[r²SCAN] tetragonal NbSiSb (P4/nmm, No. 129), (100) surface, outermost layer NbSiSb, subsurface NbSiSb: out-of-plane displacement of outer niobium atoms (positive away from the slab centre) = -0.16 Å, out-of-plane displacement of outer silicon atoms (positive away from the slab centre) = -0.18 Å, out-of-plane displacement of outer antimony atoms (positive away from the slab centre) = 0.06 Å
[r²SCAN] bulk 2H-tungsten diselenide, diffusion of interstitial Mo, 1+ charge state, unpaired electrons: 5: migration energy for two-dimensional diffusion in the (0 0 1) plane = 0.69 eV
[r2SCAN+rVV10 with HSE06 band edges] monoclinic Cs3Al2Sb3 (P21/m, No. 11), Cr_{Al} defect (remark: further charges may be stable): unpaired-spin count for q = +1 = 2, unpaired-spin count for q = 0 = 3, unpaired-spin count for q = -1 = 4
[r2SCAN on a learned potential's paths] CuAu-ordered GaAlAs2, diffusion of interstitial Al, ion charge: 3, path: the easiest: barrier height for migration = 1.00 eV
[r2SCAN+rVV10] trigonal HgAs2 (P-3m1, No. 164), (0001) surface, outermost layer half a plane of Hg, subsurface As, from the bulk band edges: conduction band minimum below the vacuum level = 4.5 eV
[r2SCAN with HSE06 band edges] orthorhombic barium germanate (P212121, No. 19), O_{i} defect: ZPL for capture of a valence-band hole (initial charge state -1) = 2.96 eV, relaxation energy for hole capture in charge state -1 = 2.40 eV
[r2SCAN+rVV10] Sn2Se3 (Pnma), (101) surface, ending in Sn over half a plane of Se and Se: average surface stress (f_xx + f_yy)/2 (positive in tension) = 0.3 N/m
[r2SCAN+rVV10 with HSE06 band edges] monoclinic C7H6Cl2N4 (P21/c, No. 14), O_{Cl} defect, site 4e at 0.39 0.1 0.78: unpaired-spin count for q = 0 = 1, unpaired-spin count for q = -1 = 0.00